Calculated properties

crystal	symmetry	measured	functional	double refraction for 589 nm light	index of refraction at 589 nm	theoretical absorption onset relative to the band gap [eV]
SrSbF5	Pbcm	-	an independent-particle absorption spectrum (r2SCAN+rVV10, shifted to HSE06's gap)	0.049	1.64	0.32
gamma-GaSe	R3m	GaSe (phase not stated): size of the birefringence = 0.373 (single crystal, negative (ne < no)), refractive index = 2.75 (single crystal, at 1547 nm)	an independent-particle absorption spectrum (r2SCAN+rVV10, shifted to HSE06's gap)	0.025	2.90	0.25